compound  case  theory  remark  result
amorphous Al2O3 surface bearing 7.2 OH groups per nm²  reaction Mo(cht)(CO)3 → Mo(cht)(CO)2* + CO (Mo(cht)(CO)3 = tricarbonyl(cycloheptatriene)molybdenum) at a full inhibitor layer of aniline (bound by aniline + OH* → C6H6N* + H2O; 4.5 per nm²), less one molecule per cell,, A = 1.11 nm², P = 10 Pa  transition-state theory on HSE06-D3(BJ)//r2SCAN+rVV10  not checked against measurements; from a constrained structure, not a true saddle; one patch of a glass that a learned potential made; the final products' energy is unknown; the slab has a lower form; with estimated vibrations  log10 of the site-normalized net reaction rate in s⁻¹ at 150 °C, with competing channels neglected -52.0; log10 of the site-normalized net reaction rate in s⁻¹ at 250 °C, with competing channels neglected -42.5; log10 of the site-normalized net reaction rate in s⁻¹ at 350 °C, with competing channels neglected -36.0
a-Si3N4 surface bearing 4.3 NH2 groups and 4.3 NH groups per nm²  reaction [C2H3O2]* + Ru(EtCp)(dmpd) → dmpd* + [C2H3O2]Ru(EtCp) (Ru(EtCp)(dmpd) = (2,4-dimethylpentadienyl)(ethylcyclopentadienyl)ruthenium) at a full inhibitor layer of acetic acid (bound by AcOH + NH2* → C2H3O2* + NH3; 4.3 per nm²), less one molecule per cell,, A = 1.16 nm², P = 10 Pa  transition-state theory on HSE06-D3(BJ)//r2SCAN+rVV10  not checked against measurements; from a constrained structure, not a true saddle; its edge-sharing tetrahedra may be unusually reactive; one patch of a glass that a learned potential made; the final products' energy is unknown; the slab has a lower form; with estimated vibrations  log10 of the site-normalized net reaction rate in s⁻¹ at 150 °C, with competing channels neglected -51.3; log10 of the site-normalized net reaction rate in s⁻¹ at 250 °C, with competing channels neglected -41.7; log10 of the site-normalized net reaction rate in s⁻¹ at 350 °C, with competing channels neglected -35.1
bare Ru(0001) surface  reaction HfCp(NMe2)3 → C11H22HfN3* + H* (by C-H scission; HfCp(NMe2)3 = (cyclopentadienyl)tris(dimethylamido)hafnium) at a full inhibitor layer of iodoethane (bound by EtI → C2H4* + I* + ½ H2; 2.5 per nm²), less one molecule per cell,, A = 1.57 nm², P = 10 Pa  transition-state theory on r2SCAN+rVV10  not checked against measurements; assumes that the H is carried off; with estimated vibrations  log10 of the site-normalized net reaction rate in s⁻¹ at 150 °C, with competing channels neglected 1.8; log10 of the site-normalized net reaction rate in s⁻¹ at 250 °C, with competing channels neglected 3.7; log10 of the site-normalized net reaction rate in s⁻¹ at 350 °C, with competing channels neglected 3.7
amorphous Ta2O5 with 4.7 OH per nm²  reaction [C4H9S]* + Hf(NMe2)4 → NMe2* + [C4H9S]Hf(NMe2)3 (Hf(NMe2)4 = tetrakis(dimethylamido)hafnium) at a full inhibitor layer of butanethiol (bound by BuSH + OH* → C4H9S* + H2O; 3.1 per nm²), 1.27 nm² cell, gas at 10 Pa  transition-state theory on r2SCAN+rVV10  not checked against measurements; no saddle was found; one patch of a glass that a learned potential made; the adsorbed product is only the whole precursor, with a bridging ligand; the products lie above the transition state; the slab has a lower form; with estimated vibrations  log10 of the site-normalized net reaction rate in s⁻¹ at 150 °C, with competing channels neglected 4.1; log10 of the site-normalized net reaction rate in s⁻¹ at 250 °C, with competing channels neglected 4.0; log10 of the site-normalized net reaction rate in s⁻¹ at 350 °C, with competing channels neglected 3.9
amorphous TiO2 surface bearing 4.1 OH groups per nm²  reaction O-[C4H12NSi]* + MoO2Cl2 → O-MoOCl2(O[C4H12NSi])* at a full inhibitor layer of bis(dimethylamino)dimethylsilane (bound by SiMe2(NMe2)2 + H* → SiC4H12N* + C2H7N; 2.0 per nm²), A = 1.46 nm², P = 10 Pa  transition-state theory on rev-vdW-DF2//r2SCAN+rVV10  not checked against measurements; one patch of a glass that a learned potential made; the product can fall back, so it assumes a further step that takes 1 s; with estimated vibrations  log10 of the site-normalized net reaction rate in s⁻¹ at 250 °C, with competing channels neglected -6.4; log10 of the site-normalized net reaction rate in s⁻¹ at 400 °C, with competing channels neglected -8.2; log10 of the site-normalized net reaction rate in s⁻¹ at 550 °C, with competing channels neglected -9.3
bare Cu(111) surface  reaction HfCpCl3 → Hf(C5H5)Cl2* + Cl* (HfCpCl3 = trichloro(cyclopentadienyl)hafnium) at a full inhibitor layer of acetylacetone (enol) (bound by Hacac → C5H7O2* + ½ H2; 2.7 per nm²), less one molecule per cell,, A = 1.48 nm², P = 10 Pa  transition-state theory on rev-vdW-DF2//r2SCAN+rVV10  not checked against measurements; the inhibitors move aside, over an unknown barrier; the product can fall back, so it assumes a further step that takes 1 s; with estimated vibrations  log10 of the site-normalized net reaction rate in s⁻¹ at 150 °C, with competing channels neglected -6.0; log10 of the site-normalized net reaction rate in s⁻¹ at 250 °C, with competing channels neglected -7.5; log10 of the site-normalized net reaction rate in s⁻¹ at 350 °C, with competing channels neglected -8.5
amorphous SiO2 surface bearing 4.1 OH groups per nm²  reaction O-H* + Mo(NtBu)2(NMe2)2 → O-Mo(NtBu)2(NMe2)* + HNMe2 (Mo(NtBu)2(NMe2)2 = bis(tert-butylimido)bis(dimethylamido)molybdenum) at a full inhibitor layer of trimethoxy(propyl)silane (bound by Si(nPr)(OMe)3 + H* → SiC5H13O2* + CH4O; 2.8 per nm²), less one molecule per cell,, A = 1.45 nm², P = 10 Pa  transition-state theory on optB88-vdW//r2SCAN+rVV10  not checked against measurements; one patch of a glass that a learned potential made; the slab has a lower form; with estimated vibrations  log10 of the site-normalized net reaction rate in s⁻¹ at 150 °C, with competing channels neglected -0.5; log10 of the site-normalized net reaction rate in s⁻¹ at 250 °C, with competing channels neglected -1.3; log10 of the site-normalized net reaction rate in s⁻¹ at 350 °C, with competing channels neglected -2.0
bare (100) face of TiN  reaction MoOCl4 → MoOCl3* + Cl* at a full inhibitor layer of acetylacetone (enol) (bound by Hacac → C5H7O2* + ½ H2; 3.4 per nm²), less one molecule per cell,, A = 1.78 nm², P = 10 Pa  transition-state theory on r2SCAN+rVV10  not checked against measurements; from a constrained structure, not a true saddle; its electronic state is in doubt; the product can fall back, so it assumes a further step that takes 1 s; with estimated vibrations  log10 of the site-normalized net reaction rate in s⁻¹ at 250 °C, with competing channels neglected 1.4; log10 of the site-normalized net reaction rate in s⁻¹ at 400 °C, with competing channels neglected 1.2; log10 of the site-normalized net reaction rate in s⁻¹ at 550 °C, with competing channels neglected 1.1
bare Mo(110) surface  reaction MoO2Cl2 → MoO2Cl* + Cl* at a full inhibitor layer of benzaldehyde (bound by benzaldehyde → C7H5O* + ½ H2; 2.0 per nm²), A = 1.54 nm², P = 10 Pa  transition-state theory on r2SCAN+rVV10  not checked against measurements; the inhibitors move aside, over an unknown barrier; the product can fall back, so it assumes a further step that takes 1 s; with estimated vibrations  log10 of the site-normalized net reaction rate in s⁻¹ at 250 °C, with competing channels neglected -11.9; log10 of the site-normalized net reaction rate in s⁻¹ at 400 °C, with competing channels neglected -9.3; log10 of the site-normalized net reaction rate in s⁻¹ at 550 °C, with competing channels neglected -7.6
bare W(110) surface  reaction RuO4 → RuO3* + O*, A = 1.13 nm², P = 10 Pa  transition-state theory on optB88-vdW//r2SCAN+rVV10  r2SCAN+rVV10 missed its lab check on sticking probabilities; a higher saddle may lie on the way; a lower, reacted state exists; an upper limit; no saddle was found; other bonds change too  log10 of the site-normalized net reaction rate in s⁻¹ at 150 °C, with competing channels neglected 4.3; log10 of the site-normalized net reaction rate in s⁻¹ at 250 °C, with competing channels neglected 4.3; log10 of the site-normalized net reaction rate in s⁻¹ at 350 °C, with competing channels neglected 4.2; log10 of the site-normalized net reaction rate in s⁻¹ at 450 °C, with competing channels neglected 4.2
Cu2O(100) with 5.6 bridging OH per nm² (a model of copper's native oxide)  reaction HfCl4 → HfCl3* + Cl* at a full inhibitor layer of (dimethylamino)trimethylsilane (bound by SiMe3(NMe2) + H* → SiC3H9* + C2H7N; 2.8 per nm²), 1.43 nm² cell, gas at 10 Pa  transition-state theory on rev-vdW-DF2//r2SCAN+rVV10  not checked against measurements; a product has no bond to the surface, and might desorb; a surface atom is drawn up, over an unknown barrier; with estimated vibrations  log10 of the site-normalized net reaction rate in s⁻¹ at 150 °C, with competing channels neglected -14.5; log10 of the site-normalized net reaction rate in s⁻¹ at 250 °C, with competing channels neglected -12.0; log10 of the site-normalized net reaction rate in s⁻¹ at 350 °C, with competing channels neglected -10.4
amorphous HfO2 surface bearing 6.7 OH groups per nm²  reaction O-H* + Ru(tmm)(CO)3 → O-Ru(CO)3(tmm·H)* (Ru(tmm)(CO)3 = tricarbonyl(trimethylenemethane)ruthenium), A = 1.19 nm², P = 10 Pa  transition-state theory on r2SCAN+rVV10  this method missed its lab check on sticking probabilities; one patch of a glass that a learned potential made; the product can fall back, so it assumes a further step that takes 1 s  log10 of the site-normalized net reaction rate in s⁻¹ at 150 °C, with competing channels neglected -7.5; log10 of the site-normalized net reaction rate in s⁻¹ at 250 °C, with competing channels neglected -8.8; log10 of the site-normalized net reaction rate in s⁻¹ at 350 °C, with competing channels neglected -9.7; log10 of the site-normalized net reaction rate in s⁻¹ at 450 °C, with competing channels neglected -10.4
disordered RuO2 layer on Ru(0001), with 3.8 OH per nm² (a model of ruthenium's native oxide)  reaction Ru(tmm)(CO)3 → Ru(tmm)(CO)2* + CO (Ru(tmm)(CO)3 = tricarbonyl(trimethylenemethane)ruthenium) at a full inhibitor layer of bis(dimethylamino)dimethylsilane (bound by SiMe2(NMe2)2 + H* → SiC4H12N* + C2H7N; 1.9 per nm²), 1.57 nm² cell, gas at 10 Pa  transition-state theory on optB88-vdW//r2SCAN+rVV10  not checked against measurements; a spectator ligand has slipped on or left its metal; from a constrained structure, not a true saddle; its electronic state is in doubt; one patch of a glass that a learned potential made; the constraint may raise the top; the true top may be higher; with estimated vibrations  log10 of the site-normalized net reaction rate in s⁻¹ at 150 °C, with competing channels neglected -26.2; log10 of the site-normalized net reaction rate in s⁻¹ at 250 °C, with competing channels neglected -21.4; log10 of the site-normalized net reaction rate in s⁻¹ at 350 °C, with competing channels neglected -18.1
a-WO3 with 4.1 OH/nm² (W native oxide model)  reaction MoCl5 → MoCl4* + Cl* at a full inhibitor layer of bis(dimethylamino)dimethylsilane (bound by SiMe2(NMe2)2 + 2 H* → SiC4H13N* + C2H7N; 2.0 per nm²), less one molecule per cell,, A = 1.46 nm², P = 10 Pa  transition-state theory on rev-vdW-DF2//r2SCAN+rVV10  not checked against measurements; an unconfirmed saddle; one patch of a glass that a learned potential made; the product can fall back, so it assumes a further step that takes 1 s; with estimated vibrations  log10 of the site-normalized net reaction rate in s⁻¹ at 250 °C, with competing channels neglected -4.8; log10 of the site-normalized net reaction rate in s⁻¹ at 400 °C, with competing channels neglected -5.7; log10 of the site-normalized net reaction rate in s⁻¹ at 550 °C, with competing channels neglected -7.1